compound  space group  theory  mean interband ε2 from 800 to 2500 nm
ScRu2RhC  P4/mmm  r2SCAN  19
RuMoTi2  No. 123  r2SCAN  34